SrN6 (Fddd), point defect Vac_N⁰ (2-fold site), calculated in a cell of 56 atoms by HSE06 => calculated widest gap near the Fermi level 3.642 eV, calculated gap between filled and empty levels 1.364 eV, net spin moment of the cell 1 μB, largest spin moment on one atom 0.181 μB
HfSnTe2 (P4mm) by r2SCAN => calculated band gap 0.00 eV
Fe5Sn (P2/m) by LDA => density of states within about 0.4 eV of the Fermi level 1.028 states/eV per atom, spin polarisation near the Fermi level -18.98 %, largest spin moment on one atom 2.299 μB
(001)-oriented Co8Au surface (I4/mmm), 3.5 Å thick film by r2SCAN => net magnetic moment 1.73 μB per atom
(101)-oriented NbV5W4 surface (P4/mmm), 12.0 Å thick film by HSE06 => calculated band gap 0.00 eV
Y2Pt4InGe3 (C222), point defect Sn_Ge (8-fold site), site fraction 1/9 by PET-MAD-S 1.6 (machine-learned potential) => substitution energy -0.16 eV
TiRu2Ge, (110) film, approximately 8 Å thick, with Sn on the outermost Ge sites by PBEsol => work function 4.37 eV
(10-11)-oriented Mo2Al surface (P-3m1), 8.8 Å thick film by HSE06 => calculated band gap 0.00 eV
(010)-oriented K2HgCl4 surface (C2/m), 8.3 Å thick film by r2SCAN => electron affinity 3.17 eV
(001)-oriented BaAsF surface (Cmcm), 6.5 Å thick film by optPBE-vdW (remark: doubtful: the gap is so narrow that the bands may be crossed or inverted) => calculated smallest direct gap 0.109 eV
(010)-oriented HgZn4S3Te2 surface (Cm), 4.1 Å thick film by PBEsol => ionization potential 5.63 eV
HfTi4Mo3Si8 (Pmm2), As substituting for Si (site 2 of 4), 1 in 16 by PBEsol => substitution energy 0.13 eV
Mg3Ag12Al (P4/mmm), neutral Ag vacancy (site 4 of 5), 32-atom cell by HSE06 => density of states within about 0.4 eV of the Fermi level 0.259 states/eV per atom
MnZn2N3 (Cmc2_1) by HSE03 (remark: not the ground state) => largest spin moment on one atom 1.975 μB
NaAgC2 (P4/mmm) by PBEsol => static dielectric constant 6.2
(10-10)-oriented PdNiSn2 surface (P-3m1), 13.9 Å thick film by BEEF-vdW => density of states within about 0.2 eV of the Fermi level 0.537 states/eV per atom
TeAsCl, sheet by SCAN+rVV10 (remark: doubtful) => ionization potential 7.10 eV
ZrTaIr6 (P4/mmm) by PBEsol => density of states within about 0.4 eV of the Fermi level 0.556 states/eV per atom
SnGe11 (C222), point defect Vac_Ge⁰ (site 2 of 5), calculated in a cell of 24 atoms by PBEsol => density of states within about 0.4 eV of the Fermi level 0.257 states/eV per atom
(111)-oriented IrRh3 surface (Pm-3m), 10.9 Å thick film by LDA => work function 5.64 eV
(010)-oriented La2CuSn6 surface (Amm2), 8.9 Å thick film by r2SCAN => mean distance to the nearest neighbour 2.835 Å, distance between the film's outermost nuclei 7.590 Å, shortest distance between two atoms 2.537 Å
Cr5Fe3 (Cmmm), (010) surface, 9.9 Å film by EV93 (remark: doubtful) => work function 4.33 eV
Ru2NiAgAl6 (Amm2), neutral Ru vacancy (next to 1 Ag, 9 Al and 4 Ru), 30-atom cell, from the pure elements by r2SCAN => formation energy 2.12 eV
(110)-oriented Y3PdCu2 surface (P4/mmm), 9.7 Å thick film by mBEEF (remark: doubtful: it includes the strain energy of another functional's geometry) => surface energy 1.05 J/m²
(100)-oriented Sr2CuGaO3S surface (P4/nmm), 7.7 Å thick film by HSE06 => electron affinity 2.69 eV
SnS2 (R-3m), sheet, number of layers: 1 by LDA (VWN) => calculated band gap 1.49 eV [lab value: SnS2 (P-3m1): band gap 2.27 eV (monolayer)]
Ti4MnSe8 (R-3m), point defect P_Se (3-fold site), site fraction 1/16 by PBEsol+DMFT => largest lasting moment of a d shell in the paramagnet 4.286 μB, largest instantaneous moment of a d shell 4.351 μB
Al2PAs (P-4m2), neutral P vacancy, 32-atom cell by WC => net spin moment of the cell 0.927 μB, largest spin moment on one atom 0.128 μB
Sc3As2Se (C2/c) by PET-OMat-S (machine-learned potential) => formation energy -1.50 eV per atom
Na2ZnGe2S6 (Cc), Pb substituting for Na (6-fold site), 1 in 8 by HSE06 => calculated widest gap near the Fermi level 2.330 eV, calculated gap between filled and empty levels 0.000 eV [lab value: undoped Na2ZnGe2S6 (Cc): band gap 3.25 eV]
HgZnCd3STe4 (P1) by GAM => energy of mixing from HgZn4STe4 and HgCd4STe4 in the I-4 structure 1.139 meV/atom
Ag5InSn (P4/mmm), point defect Sb_Sn, site fraction 1/4 by PET-OMat-S (machine-learned potential) => substitution energy 0.04 eV